Calculations on Ti on Hf's site next to Zr on Hf's site in HfO2 (Pca21) (charge -2, spin 1, about C1 symmetry, nucleus: Hf with 7 O at 2.06 to 2.28 Å, 3.51 Å from the atom with the most spin) with HSE06 (remark: hardly checked against measurements for such a metal; the electron may be partly the host's own; the isotropic part lacks core polarization) yield a ¹⁷⁷Hf principal hyperfine coupling constant (smallest in magnitude) of 2.58 MHz, a ¹⁷⁷Hf principal hyperfine coupling constant (middle by magnitude) of 2.78 MHz and a ¹⁷⁷Hf principal hyperfine coupling constant (largest in magnitude) of 3.07 MHz. With LDA, we obtain for monoclinic (P21/c) HfO2 with Ca on 6.25% of the cation sites and Ta on 12.5% of the cation sites (stress-free, one quasi-random Hf26Ta4Ca2O64 cell) (remark: not checked against measurements) a relative energy (polar Pca2_1 phase = 0) of -63.0 meV per formula unit. Calculations on Al at the Si position adjacent to P at the Si position in Si2N2O (Cmc21) (charge +1, spin 1/2, about C1 symmetry, nucleus: P with 1 O at 1.52 Å and 3 N at 1.64 to 1.65 Å, part of the defect, 4.05 Å from the atom with the most spin) with r²SCAN on HSE06 geometries yield a local spin population from Voronoi analysis of 0.000 electrons. With r2SCAN, we obtain for the tetragonal (P42/nmc) phase of Hf0.5Zr0.5O2 doped with Sr on 3.12% of cation sites, with 1.56% of the O sites vacant for charge compensation (clamped to the polar phase's (001) plane at -1% biaxial strain, in its own lowest orientation, one quasi-random Zr16Hf15SrO63 cell) (remark: the same calculation in r2SCAN+rVV10 missed its lab check; the tetragonal cell has distorted in this method) a relative energy with respect to the ferroelectric Pca2_1 film of 39.9 meV per formula unit. With optB88-vdW on rev-vdW-DF2 geometries, we obtain for an ordered monolayer of the amine C8H19N (R-NH2 → RNH2*, R = octyl) on bare MgO(100) (4.55 molecules per nm², 2 per cell) (remark: this kind of calculation missed its lab check; such changes were mostly too negative) a work function change upon coating (vacuum level shift, no band bending) of -1.54 eV. Calculations on grain boundary diffusion of Nb along the Σ5 (210)[001] symmetric tilt grain boundary in fcc Ir with PBEsol (remark: the same calculation in r2SCAN missed its lab check) yield a diffusion activation energy along [001], including any defect formation of 3.21 eV. Calculations on Zr at the Ga position in GaP (in its lowest form at each charge) with HSE06 (remark: not checked against measurements) yield a relaxation volume ΔV_rel of the +1 charge state, Fermi energy at the valence band edge of 13.7 Å^3, a relaxation volume ΔV_rel of the +1 charge state, Fermi energy at the conduction band edge of 10.5 Å^3, a biaxial strain coefficient of the formation energy ((001) plane, tensile strain positive) in charge state +1, Fermi energy at the valence-band maximum of -86 meV/% and a dE_f/dε (uniaxial stress ∥ [110], tensile ε > 0, q = +1, E_F = E_VBM) of -42 meV/%. Calculations on a free-standing (-111) film of 6 cation layers cut from monoclinic (P21/c) ZrO2 (bare, doped with 1 Zn for Zr and 1 O vacancy per 44 Å² cell, dopants in the middle layers) with r²SCAN+rVV10 (remark: not checked against measurements) yield a mean effective coordination number (ECoN) of Zn of 4.5, an average nearest-neighbor bond length of Zn of 2.073 Å, a mean Bader charge q_B of zinc of 1.36 e, a minimum Zn–oxygen vacancy separation of 2.27 Å and a mean per-bond change in bond vector at large distances from the dopants of 0.05 Å. Calculations on an O-vacancy–N complex near the interface of non-crystalline Al2O3 on ZnO(11-20) (0.5 Å into the amorphous Al2O3 from interface 1) with HSE06 (remark: one site in one model; this method missed its lab check) yield an energy of the 0/-1 transition level relative to the valence-band edge of ZnO of 2.04 eV. With a mean-field microkinetic model on r²SCAN+rVV10//rev-vdW-DF2 (worse than guessing on published processes), we obtain for CoSi2 thermal ALD with alternating CoCl2 and SiH3Cl pulses, CoCl2 first, on CoSi2(110) with mixed Co–Si termination (doses: 10 Pa for 2 s then 100 Pa for 10 s, with 5 s purges) (remark: this model missed its lab check; growth may be false or begin too cold, as the functionals may put it too far downhill; growth from the precursor alone may be false; some by-products' volatility is assumed; saturation is unsure, as dense layers rebuild the surface; a dose's limit may be the assumed depth at some temperatures; near this end, the cycles swing, perhaps falsely, and their mean is taken) a minimum ALD-window substrate temperature (50–400 °C scanned) of 125 °C. Calculations on Rh(cyclo[C(CHCH3)CHCHCHCH])(cod) adsorbed on Rh(100) (cod: 1,5-cyclooctadiene) with rev-vdW-DF2 (remark: an adsorbate's ring lies on the surface, and has nearly left its metal; some starts fell apart, so it may be short-lived) yield a total net Bader charge summed over the adsorbate atoms of -0.20 e, an adsorption-induced work function shift Δφ for a surface area of 1.82 nm² per adsorbate of -1.09 eV and a highest-frequency harmonic mode of the adsorbate of 3095 cm⁻¹. With r2SCAN, we obtain for a Zn atom (bonded to 3 O and 1 H; to 4 O without the defect; 1.83 Å from the defect) at an O vacancy holding one H (charge +1; as H on metal; the missing O was bonded to 4 Zn; nearest metals Zn at 1.9 Å, Zn at 1.9 Å, Zn at 2.4 Å, Zn at 3.1 Å and Zn at 3.2 Å) in a-InZnO (In:Zn = 1:2) (remark: such values missed their lab check; a learned potential made the glass) a ⁶⁷Zn NMR quadrupolar coupling parameter C_Q of -25.1 MHz and a η (EFG) of 0.46. Calculations on an excess Ir atom in non-crystalline WO3 (Fermi level at mid-gap) with r²SCAN+rVV10 on r²SCAN geometries (remark: not checked against measurements; a learned potential made the glass) yield a minimum-energy charge state q of 3 e. Calculations on Zn at the Hf position in ordered Hf0.5Zr0.5O2 (Pc) (polar orthorhombic phase, Hf and Zr in alternate (001) planes, charge -1, spin 1/2, about C1 symmetry, nucleus: Zr with 7 O at 2.01 to 2.28 Å, 2.28 Å from the atom with the most spin) with DD-PBE0 on HSE06 geometries (remark: this charge is never the stable one; the isotropic part lacks core polarization) yield a ⁹¹Zr anisotropic hyperfine coupling constant b (A∥ = a + 2b) of 0.22 MHz. With DD-RSH-CAM, we obtain for Re at the Al position in ordered AlSb0.125As0.875 (F-43m) (an ordered alloy, on the 16e site with 3 As + 1 Sb neighbours at a mean 2.49 Å) a shortest Re–As separation, defect charge -1 of 2.51 Å and a displacement of Re from the lattice site in charge state -1 of 0.40 Å. With rev-vdW-DF2, we obtain for the reaction Ru(acac)2(CO)2* → Ru(acac)(CO)2* + acac* on Ru(10-15) precovered with 8.9 H per nm² (1.69 nm² cell, acac: acetylacetonate) (remark: the barrier may be too high, as the path starts above the reactants' lowest state; DFT didn't follow the whole path) a ruthenium-oxygen distance in the activated complex (bond being broken) of 2.43 Å, a ν_imag of the transition state (magnitude, slab frozen) of 79 cm⁻¹, a q_ads(TS), net Bader charge of -1.16 e and a zero-point vibrational energy correction to the forward reaction barrier of -0.09 eV. With HISS + one-dimensional multiphonon theory with HSE06 coupling, we obtain for a Sn-vacancy complex in diamond (C) (net spin 1 μB at charge +1 and 2 μB at charge 0) (remark: from an extrapolated curve; other routes probably dominate; such values missed their lab check badly, and real capture can be far faster) a hole capture cross-section σ_p at 300 K via direct multiphonon emission, defect charge q = 0 before capture of 6.8e-19 cm². With rev-vdW-DF2//r²SCAN+rVV10, we obtain for the reaction Ti(NMe2)4 → Ti(NMe2)3* + NMe2* (dissociative adsorption) on bare β-Si3N4(0001) (1.50 nm² cell) (remark: r2SCAN+rVV10 missed its lab check on barriers; a lower path may exist; other bonds change too) a reverse barrier of 1.86 eV. Calculations on one H atom captured by the C monovacancy in Ti3SiC2 (P63/mmc) (H next to 6 Ti) with PBEsol on rescaled r²SCAN geometries (remark: not checked against measurements) yield a vacancy trapping energy of interstitial hydrogen neglecting zero-point energy (positive when trapping is favorable) of 1.25 eV and a zero-point-corrected vacancy binding energy E_bind of interstitial H (ZPE from r2SCAN, positive when binding is favorable) of 1.22 eV. With r²SCAN+rVV10, we obtain for layered hexagonal (held flat) AlN with Mg on 16.7% of the cation sites and Hf on 16.7% of the cation sites (clamped to the wurtzite phase's (0001) plane at +2% biaxial strain, one quasi-random Al32Mg8Hf8N48 cell) a V/N_cation of 20.83 Å^3, a ratio of lattice constants c/a of 1.338 and an average in-plane stress (positive = tensile, negative = compressive) of -14.7 GPa. Calculations on an ordered monolayer of the carboxylic acid C13H23F3O2 (R-COOH → RCOO* + H*, R = 12,12,12-trifluorododecyl, H* on a surface anion) on bare monoclinic ZrO2(-111) substrate (4.51 molecules per nm², 2 per cell) with rev-vdW-DF2 (remark: this kind of calculation missed its lab check; such changes were mostly too negative) yield a work function change upon coating (vacuum level shift, no band bending) of 1.43 eV. Calculations on the Si(NH2)(OH)2-N(SiH3)2 cluster (model of silicon nitride) at the second transition state of aqueous Si-N cleavage by HF with HCl (3 further explicit waters, etchant at 1 mol/L, its parts already together, associative path; at this point: H transfer) with B3LYP-D4/C-PCM yield a Si–N_LG distance (LG: leaving group) of 1.821 Å and an imag. freq. (abs. value) of 1023 cm⁻¹. Calculations on solid Ba(C11H21N2)2 (C11H21N2 has SMILES CC(=CC(C)=NC(C)C)[N-]C(C)C) (molecular crystal, space group C2/c, 2 formula units per primitive cell, hypothetical packing copied from the Sr analogue) with r²SCAN-D4//rev-vdW-DF2 (remark: the same calculation in rev-vdW-DF2 missed its lab check on differences between like compounds; melting and decomposition are ignored; this method overstates metal-organics' vapor pressures, on average over tenfold; a very soft mode may overstate the entropy and pressure) yield a log10 of the vapor pressure in Pa at 25 °C of -2.9, a log10 of the vapor pressure in Pa at 125 °C of 2.8, a log10 of the vapor pressure in Pa at 175 °C of 4.6, a log10 of the vapor pressure in Pa at 225 °C of 6.1 and a T_sub(P_vap = 1 Torr) of 384 K. With r²SCAN ΔSCF, we obtain for B at the Si position adjacent to Ti at the Hf position in hafnon (HfSiO4) (charge -1, atom: Ti with 8 O at 2.00 to 2.65 Å, part of the defect) (remark: such values missed their lab check, which had only other elements) a Ti 2p core-level binding energy shift relative to substitutional Ti on the Hf site in charge state 0 of -0.56 eV, a Ti 2p initial-state CLS vs. Ti_Hf (q = 0) of -0.66 eV and a final-state relaxation contribution to the Ti 2p BE shift (reference: Ti on the Hf sublattice at charge 0) of 0.10 eV.